Simulation summary

r²SCAN+U gives double perovskite CaMnO6Ti2 (P42mc) a gap slope with pressure of -36.5 meV/GPa, a theoretical gap slope with log volume of 6.73 eV, a theoretical least direct gap slope with log volume of 6.94 eV, a log moment slope with log volume of 0.08 and a hydrostatic bulk modulus of 184 GPa.

r²SCAN+rVV10 gives As3La8NS3 (R-3m) a states at the Fermi level per eV per atom of its element (La 5d) of 0.72, a states at the Fermi level per eV per atom of its element (La 4f) of 0.081, a states at the Fermi level per eV per atom of its element (As 4s) of 0.002, a states at the Fermi level per eV per atom of its element (As 4p) of 0.075, a states at the Fermi level per eV per atom of its element (N 2p) of 0.010 and a states at the Fermi level per eV per atom of its element (S 3p) of 0.043.

DFT-r2SCAN predicts that Ti2Zn5Ge (Pbam) has an interband ε2 (3 eV) of 12 and an interband ε2 (5 eV) of 16.

r²SCAN+rVV10 predicts that Bi12Ir4Sn (Im-3) has a theoretical band gap with spin-orbit coupling of 0.00 eV.